Q: What does DFT-r2SCAN give for weberite Ca2Sb2O7?
A: The net spin moment is 0.00 μ_B/atom.